Calculated properties

* Zr2NbC2 (space group No. 12): r²SCAN formation energy -0.75 eV per atom
* MgZrO3 (space group R3c): r2SCAN+rVV10 density 4.76 g/cm³, energy above competing phases 55 meV/atom, cohesive energy 6.70 eV/atom
* PbZn2SiN4 (space group Pmn21), temperature: 300, mass of: Pb, mass: 118.7: Boltzmann equation in the hybrid HSE06, with Pb's mass set to 118.7 mean lattice thermal conductivity at 300 K by the Boltzmann equation in HSE06, with one element's mass changed 31.49 W/(m K), lattice thermal conductivity in its best direction at 300 K by the Boltzmann equation in HSE06, with one element's mass changed 34.00 W/(m K), lattice thermal conductivity in its worst direction at 300 K by the Boltzmann equation in HSE06, with one element's mass changed 26.64 W/(m K), ratio of the best direction's lattice thermal conductivity to the worst's at 300 K by the Boltzmann equation in HSE06, with one element's mass changed 1.28, mean lattice thermal conductivity with one isotope of each element at 300 K by the Boltzmann equation in HSE06, with one element's mass changed 32.50 W/(m K), mean width of the phonons, as a share of their frequency, at 300 K by the Boltzmann equation in HSE06, with one element's mass changed 0.76 %
* Cs4Sb2O5(110) surface (space group No. 8): r2SCAN+rVV10 surface energy 0.36 J/m²